First-principles data

We ran GGA-PBE on a titanium dopant on an arsenic site (TiAs) in AsFeO3 in R3m (site fraction 1/6) and found that its substitution energy E_sub is -5.03 eV.
When a tin dopant on a germanium site (SnGe) (site 4 of 8) in Ge4Si3 in Cm (site fraction 1/24) is calculated with rVV10 (remark: doubtful: it includes the strain energy of another functional's geometry), the substitution energy E_sub is 0.36 eV.